Calculated properties

With GLLB-SC, we obtain for Mg2ZrTiS6 (R3) an average electron effective mass of 1.57 m₀.
With DFT-PBE, we obtain for Cd2SnGeO6 (R3) an average electron effective mass of 0.14 m₀.
With DFT (r2SCAN), we obtain for Ge4NiPt3Zr4 (R3m) an average electron effective mass of 1.28 m₀.
Calculations on a 2D slab of GeS8Sn3 with DFT-PBE yield an average electron effective mass of 0.40 m₀.
Calculations on Cd3PbTe4 (R3m) with optB88-vdW yield an average electron effective mass of 0.16 m₀.
With DFT-PBE, we obtain for m-HfO2 an average electron effective mass of 1.32 m₀.
With DFT-PBEsol, we obtain for OZn (F-43m) (+3.6% shear strain between [001] and [110]) an average electron effective mass of 0.11 m₀. Measurements on unstrained OZn (hexagonal (C6v), P63mc) find an electron mass of 0.28 m_e (single crystal).
With DFT (r2SCAN), we obtain for Ba2HgH6 (I4/mmm) an average electron effective mass of 0.49 m₀.
Calculations on AlO4Ta (C2/m) (-3% biaxial strain in the (001) plane) with DFT-PBE yield an average electron effective mass of 1.06 m₀.
Calculations on cubic O3SrZr (Pm-3m) with DFT (r2SCAN) yield an average electron effective mass of 0.51 m₀.
With PBEsol+D3(BJ), we obtain for Br6K2Se (Fm-3m) (+2% uniaxial strain along [110], other dimensions held) (remark: doubtful) an average electron effective mass of 0.26 m₀.
With DFT-PBEsol, we obtain for O6SnSrTi2 (P4/mmm) (remark: doubtful) an average electron effective mass of 0.59 m₀.
Calculations on Cs5Sr2Bi3 (I4/mmm) with DFT (r2SCAN) (remark: doubtful: the gap is so narrow that the bands may be inverted) yield an average electron effective mass of 0.18 m₀.
With DFT (r2SCAN), we obtain for CaHf2O6Pb (P4/mmm) (on the lattice of CaPbTi2O6) an average electron effective mass of 0.66 m₀.
Calculations on M'-O4TaY (P2/c) (-2% uniaxial strain along [010]) with DFT-PBEsol (remark: doubtful: the k-points may have missed a band edge, or a crossing of bands) yield an average electron effective mass of 1.72 m₀.
Calculations on Ge5Si4Sn (I-4) (-0.5% uniaxial strain along [001]) with DFT-PBEsol (remark: doubtful) yield an average electron effective mass of 0.26 m₀.
Calculations on GaInN3Sc (P3m1) with DFT (LDA) yield an average electron effective mass of 0.33 m₀.
With PBE+D3(BJ), we obtain for Mo2S5SeW (P3m1) an average electron effective mass of 0.58 m₀.
Calculations on GaN6Sc2Y3 (P3m1) with DFT-PBEsol (remark: doubtful: the gap is so narrow that the bands may be inverted) yield an average electron effective mass of 0.24 m₀.
Calculations on HfO6Pb2Ti (P4mm) with DFT-PBEsol (remark: doubtful) yield an average electron effective mass of 0.94 m₀.
Calculations on KLaO2 (R-3m) (+1.2% biaxial strain in the (10-10) plane) with DFT (LDA) (remark: doubtful) yield an average electron effective mass of 0.78 m₀.
With DFT-PBEsol, we obtain for Al5AsP4 (Imm2) (-2% uniaxial strain along [100]) an average electron effective mass of 0.32 m₀.
Calculations on a 2D slab of FIn2Sb with RPBE yield an average electron effective mass of 0.05 m₀.
Calculations on HfO4Ti (P2/c) (+1% uniaxial strain along [001]) with DFT-PBE (remark: doubtful: the differences between the cells may be largely numerical noise or rounding) yield an average electron effective mass of 3.33 m₀.